DFT results

formula; case; method; MLIP adsorption energy of Cl (MLIP-relaxed structure, no DFT relaxation) [eV]; adsorption energy of CO predicted by a machine-learned interatomic potential on its own optimized structure, with no DFT optimization [eV]; MLIP adsorption energy of Cl relative to that of CO (MLIP-relaxed structure, no DFT relaxation) [eV]
B2 MgTl; (110) face; learned potential, on a structure that it relaxed and DFT didn't; -1.70; -0.18; -1.52